First-principles data

According to r2SCAN, the recoil ejection of F from the surface of Mo(110), with half a layer of O in threefold hollows (2×1), then modified (added F: 7.2 per nm²) (primary knock-on atom F, 0.02 Å deeper than the outermost atom, 3 F–Mo bonds to the slab, directed along the normal toward vacuum, 1.12 nm² cell, 0 K) has a mean d_F-Mo to the surface prior to the kick of 2.20 Å, an atoms-in-molecules (AIM) charge on the kicked F before the impulse of -0.64 e and a pre-recoil average Bader net charge of the molybdenum atoms bonded to it of 0.71 e.